Hg<sub>2</sub>Li<sub>2</sub>PSb (space group R3m, rhombohedral) by SevenNet-0 (machine-learned potential) (remark: doubtful: it relaxed to a cell whose proportions differ from the given one's by over 8%) → E<sub>form</sub> -0.26 eV atom⁻¹